{"compound": "AgIn", "space_group": "P6/mmm", "system": "neutral indium antisite on the silver site, cell size N_atoms = 36", "method": "HSE", "density of electronic states g(E) within roughly 0.4 eV on either side of the Fermi level [states/eV per atom]": 0.290}
{"compound": "Ta2VRu5 (100) surface", "space_group": "Pbam", "system": "13.3-Å-thick slab", "method": "HSE", "calculated energy band gap [eV]": 0.00}
{"compound": "V4CrMn3", "space_group": "P4/mmm", "system": "(110) surface, 4.0 Å film", "method": "r²SCAN", "density of electronic states g(E) within roughly 0.2 eV on either side of the Fermi level [states/eV per atom]": 1.419}
{"compound": "β-PbO2 (001) surface", "system": "5.1-Å-thick slab", "method": "GGA-PBEsol", "electron affinity (EA) [eV]": 6.13}
{"compound": "CoTeI", "system": "neutral tellurium antisite on the iodine site in a sheet, cell size N_atoms = 36", "method": "r²SCAN", "geometric thickness (center to center of the outermost atoms) [Å]": 5.934, "average displacement of first-nearest-neighbor atoms away from the defect site [Å]": -0.022, "maximum change in position of a host atom [Å]": 0.027}
{"compound": "Sc3Pd2In4", "space_group": "P3", "system": "lutetium substitutional on scandium, 1 in every 9 substituted", "method": "HSE", "density of electronic states g(E) within roughly 0.4 eV on either side of the Fermi level [states/eV per atom]": 0.281}
{"compound": "cubic CaZrF6", "space_group": "Fm-3m", "method": "HSE03", "calculated minimum direct band gap [eV]": 9.014}
{"compound": "Cd2GeSe4", "space_group": "I-42m", "system": "neutral Ge-on-Cd antisite, 35-atom cell", "method": "DFT-LDA", "calculated E_LUMO − E_HOMO [eV]": 0.564}
{"compound": "WCr2PtN", "space_group": "P4/mmm", "method": "r²SCAN", "density of electronic states g(E) within roughly 0.4 eV on either side of the Fermi level [states/eV per atom]": 0.700, "largest atomic spin magnetic moment [μB]": 2.251}
{"compound": "Zr5Ni4Al", "space_group": "P4/m", "method": "HSE", "density of electronic states g(E) within roughly 0.4 eV on either side of the Fermi level [states/eV per atom]": 0.500}
{"compound": "YZnRhGe2 (100) surface", "space_group": "I-4m2", "system": "8.0-Å-thick slab", "method": "r²SCAN", "work function [eV]": 3.74}
{"compound": "Cu2ZnGeTe4", "space_group": "I-4", "system": "Pd substituting for Cu (site 2 of 2), 1 in 8", "method": "PET-MAD-S 1.6 (machine-learned potential)", "substitution energy E_sub [eV]": 0.18}
{"compound": "KTlO2", "space_group": "R-3m", "system": "cadmium substitutional on thallium, 1 in every 13 substituted", "method": "DFT-LDA", "remark": "doubtful: it includes the strain energy of another functional's geometry", "substitution energy E_sub [eV]": 0.81}
{"compound": "KLi2AsBr6 (10-10) surface", "space_group": "R-3", "system": "7.7-Å-thick slab", "method": "HSE03", "electron affinity (EA) [eV]": 4.85}
{"compound": "MgMnF4 (001) surface", "space_group": "C2/c", "system": "5.5-Å-thick slab", "method": "PET-OMat-S (machine-learned potential)", "surface energy γ [J m⁻²]": 0.63}
{"compound": "YAgIn5", "space_group": "P4/mmm", "system": "aluminum substitutional on indium (12-fold site), 3.33% Al doping", "method": "HSE", "density of electronic states g(E) within roughly 0.4 eV on either side of the Fermi level [states/eV per atom]": 0.355}